Simulation summary

According to r2SCAN+U, double perovskite Ba$_{2}$NiOsO$_{6}$ has a formation energy of -2.15 eV per atom. According to r²SCAN, BaSrNbMoO$_{6}$ (No. 129) has a formation energy of -2.92 eV per atom. At the r2SCANh level, LiMgP (No. 129) shows a formation energy of -0.89 eV per atom. According to r2SCAN+U, Na$_{2}$CoTiO$_{4}$ (No. 13) has a formation energy of -2.32 eV per atom.